First-principles data

We ran r²SCAN with semicore states on an In atom (bonded to 6 O at 2.10 to 2.42 Å) in a-InZnO (In:Zn = 5:1) (defect-free, quenched sample 5) (remark: such values missed their lab check, which had only other elements; a learned potential made the glass; the sign means little, as η is near 1) and found that its ¹¹⁵In quadrupolar coupling constant C_Q is 193 MHz. When an In atom (bonded to 5 O; to 6 O without the defect; 3.01 Å from the defect) at interstitial H (charge -1; as a hydroxyl; nearest metals Ga at 2.3 Å, Ga at 2.4 Å, In at 2.7 Å, In at 2.8 Å and In at 3.0 Å) in amorphous In-Ga-Zn-O (In:Ga:Zn = 2:3:1) is calculated with LAK on r²SCAN geometries (remark: such values missed their lab check, which had only other elements; a learned potential made the glass; metals trap two of the electrons, and in HSE06 such forms are almost never as stable as charge +1; includes a lasting rearrangement of the glass), the ¹¹⁵In quadrupolar coupling constant C_Q is 329 MHz.